{"compound": "hexagonal LaSi3", "space_group": "No. 194", "method": "DFT-r2SCAN", "theoretical band gap [eV]": 0.00}
{"compound": "rhombohedral BaCr3(BO3)4", "space_group": "No. 155", "method": "r²SCAN+U", "theoretical band gap [eV]": 0.00}
{"compound": "tetragonal YAg8Ga4", "space_group": "No. 139", "method": "DFT-r2SCAN", "zz component of the Y electric-field-gradient tensor in its principal axis system [×10²¹ V/m²]": -0.66, "Y quadrupolar asymmetry parameter η_Q": 0.00, "zz component of the Ga electric-field-gradient tensor in its principal axis system [×10²¹ V/m²]": -2.41, "Ga quadrupolar asymmetry parameter η_Q": 0.27, "unsigned quadrupole coupling constant (QCC) of Ga [MHz]": 9.95, "Ga NQR frequency ν_NQR (highest line) [MHz]": 5.03}
{"compound": "Mn2FeInC", "space_group": "P4/mmm", "method": "DFT-r2SCAN", "unscreened plasma frequency [eV]": 1.90, "rms electron group velocity at E_F [×10⁵ m/s]": 2.95, "product of resistivity and mean free path [×10⁻¹⁶ Ω m²]": 42.5}
{"compound": "monoclinic Ca2Rh3O8", "space_group": "No. 12", "method": "DFT-r2SCAN", "number of electrons in occupied 4d states per Rh atom": 7.0, "barycentre of the filled part of the Rh 4d band referenced to the valence band edge E_v [eV]": -3.18, "number of electrons in occupied 2p states per O atom": 4.9, "barycentre of the filled part of the O 2p band referenced to the valence band edge E_v [eV]": -3.72}
{"compound": "monoclinic K3UO4", "space_group": "No. 13", "method": "r²SCAN+U", "absolute local spin moment on U including SOC [μ_B]": 0.81}
{"compound": "triclinic C15H8FNO2", "space_group": "No. 2", "method": "r²SCAN+rVV10", "energy separation between the two highest valence bands [eV]": 0.11}
{"compound": "trigonal ordered AgGa0.5Al0.5O2", "space_group": "No. 164", "method": "GW (G0W0 from r²SCAN)", "theoretical min. direct gap [eV]": 4.01, "quasiparticle weight at the valence band maximum": 0.76, "quasiparticle renormalization factor Z at the CBM": 0.79, "theoretical band gap in the presence of spin-orbit coupling [eV]": 2.48, "theoretical minimum direct band gap with spin-orbit coupling [eV]": 4.00}
{"compound": "monoclinic C7H6S4", "space_group": "No. 14", "method": "r²SCAN+rVV10", "effective mass of holes in the b direction [m0]": 2.8, "hole effective mass at 4° from the normal to the bc plane [m0]": 4.0, "m_h* (4° from c) [m0]": 8.7}
{"compound": "orthorhombic Ba2FePaS5", "space_group": "No. 36", "method": "r²SCAN+rVV10", "distance between the nearest iron and sulfur atoms [Å]": 2.29, "distance between the nearest protactinium and sulfur atoms [Å]": 2.64, "distance between the nearest barium and sulfur atoms [Å]": 3.05}
{"compound": "La7AsBr12", "space_group": "R-3", "method": "r²SCAN+rVV10", "number of electrons in occupied 5d states per La atom": 1.9, "barycentre of the filled part of the La 5d band referenced to the Fermi energy [eV]": -3.25, "number of electrons in occupied 4f states per La atom": 0.2, "barycentre of the filled part of the La 4f band referenced to the Fermi energy [eV]": -3.12, "number of electrons in occupied 4s states per As atom": 1.3, "barycentre of the filled part of the As 4s band referenced to the Fermi energy [eV]": -10.65}
{"compound": "monoclinic Ba2SnS4", "space_group": "No. 11", "system": "119Sn Mössbauer parameters", "method": "r²SCAN+rVV10", "isomer shift at Sn nuclei (CaSnO3 or SnO2 standard) [mm/s]": 1.22, "quadrupole splitting ΔE_Q of Sn [mm/s]": 0.17, "zz component of the Sn electric-field-gradient tensor in its principal axis system [×10²¹ V/m²]": -1.98, "Sn quadrupolar asymmetry parameter η_Q": 0.54}